- CrAgNa₂Br₆ (space group R3, #146): r2SCAN+U+rVV10 site-projected magnetic moment of Cr 2.96 μB
- ZrAg₂Cs₂Te₄ (space group C222, #21): r2SCAN+rVV10 EFG Vzz (Cs) -3.10 ×10²¹ V/m², ηQ(Cs) 0.33, magnitude of CQ(Cs) 0.257 MHz, highest-frequency Cs NQR line 0.055 MHz, EFG Vzz (Zr) 0.081 ×10²¹ V/m², ηQ(Zr) 0.75
- Fe₃Se₈ (space group R3̄, #148): DFT (r2SCAN) Drude plasma frequency 1.92 eV, rms electron group velocity at EF 2.93 ×10⁵ m/s, interconnect figure of merit ρλ 42.4 ×10⁻¹⁶ Ω m², minimum plasma frequency 1.90 eV, max. plasma freq. 1.94 eV, ρ × λ (best axis) 41.4 ×10⁻¹⁶ Ω m²
- Fe4GaAl3 (space group Pmmm): DFT (r2SCAN) number of electrons in occupied 3p states per Al atom 2.5, band center ε_3p − EF of occupied Al states -4.35 eV
- Rb4PrAc3O8 (space group R-3m): DFT (r2SCAN) formation energy per atom -2.74 eV/atom
- Mo₅B₃ (space group I4/mcm, #140): DFT (r2SCAN) mean imaginary part of the interband dielectric function from 800 to 2500 nm 57
- Cr₃Ta₂Ge (space group R3̄m, #166): DFT (r2SCAN) calculated band-gap energy 0.00 eV
- GaY₃N (space group Cmcm, #63): DFT (r2SCAN) mean Bader effective charge QB of Y 1.41 e, mean Bader effective charge QB of Ga -2.19 e, mean Bader effective charge QB of N -2.05 e
- Ni₂ZrCaAs₂ (space group P6₃/mmc, #194): DFT (r2SCAN) Drude plasma frequency 3.39 eV, rms electron group velocity at EF 4.60 ×10⁵ m/s, interconnect figure of merit ρλ 20.8 ×10⁻¹⁶ Ω m², minimum plasma frequency 2.06 eV, max. plasma freq. 3.89 eV, ρ × λ (best axis) 16.5 ×10⁻¹⁶ Ω m²
- Ru₃ZrHf₂ (space group P4/mmm, #123): DFT (r2SCAN) imaginary part of the dielectric constant due to interband transitions at 0.5 eV 24, imaginary part of the dielectric constant due to interband transitions at 0.75 eV 37, imaginary part of the dielectric constant due to interband transitions at 1 eV 26, imaginary part of the dielectric constant due to interband transitions at 1.25 eV 24, imaginary part of the dielectric constant due to interband transitions at 1.5 eV 22, imaginary part of the dielectric constant due to interband transitions at 2 eV 23
- ZnNiF4 (space group C2/c): r2SCAN+U ΔE to next VB (same spin) 0.00 eV
- Cs2PbCeSe4 (space group P2/m): hybrid DFT (HSE06) calculated smallest direct gap 1.24 eV, calculated Eg (with SOC) 1.14 eV, calculated Eg^dir (with SOC) 1.14 eV
- WTa₁₅ (space group Pm3̄m, #221): DFT (r2SCAN) shear modulus 67.9 GPa, modulus of elasticity 184 GPa, transverse contraction ratio 0.35, ρ 16.8 g/cm³, bulk modulus 208 GPa, AU 0.08
- Mn₂ZnTe₄ (space group Fd3̄m, #227): r2SCAN+rVV10 stiffness coefficient c11 65.7 GPa, stiffness coefficient c12 47.8 GPa, stiffness coefficient c44 22.8 GPa
- VFe₃Se₄ (space group P4̄, #81): hybrid DFT (HSE06) calculated band-gap energy 1.62 eV
- Pd8Cu2Sb (space group C2/m): DFT (r2SCAN) nearest-neighbour bond length d(Pd–Cu) 2.58 Å, nearest-neighbour bond length d(Pd–Sb) 2.68 Å
- celestine (SrSO₄) (space group Pnma, #62): r2SCAN shifted to the HSE06 gap n∞ 1.65, ε_inf 2.73, n at 589 nm 1.66, Δn (long-wavelength limit) 0.020, birefringence value (Δn) at λ = 589 nm 0.020, V-number 84 [experiment: refractive index = 1.622 (celestine), size of the birefringence = 0.009 (celestite, single crystal, at 589 nm)]
- Zn₄Sr₃ (space group Cmcm, #63): DFT (r2SCAN) L* 81, a* value 4, b* (CIELAB color) 0.00, C*ab 4
- VYB₄ (space group P6/mmm, #191): DFT (r2SCAN) resistivity–mean free path product along the worst axis 33.8 ×10⁻¹⁶ Ω m²
- TiScCuS₄ (space group Imma, #74): DFT (r2SCAN) shear modulus 39.4 GPa, modulus of elasticity 103 GPa, transverse contraction ratio 0.31, ρ 3.58 g/cm³, bulk modulus 89.4 GPa, AU 0.24
- K₂UP₂O₈ (space group P3̄, #147): r2SCAN+U site-projected magnetic moment of U 1.71 μB
- CoFe₄V (space group P4/mmm, #123): DFT (r2SCAN) number of electrons in occupied 3d states per V atom 3.9, band center ε_3d − EF of occupied V states -2.44 eV, number of electrons in occupied 3d states per Fe atom 6.7, band center ε_3d − EF of occupied Fe states -2.84 eV, number of electrons in occupied 3d states per Co atom 7.8, band center ε_3d − EF of occupied Co states -2.76 eV
- SrLiSeI (space group R3̄m, #166): hybrid DFT (HSE06) calculated band-gap energy 4.03 eV
- GaZn₂NaO₄ (space group I4̄2m, #121): DFT (r2SCAN) in-plane (ab) electron effective mass 0.29 mₑ, me*[001] 0.27 mₑ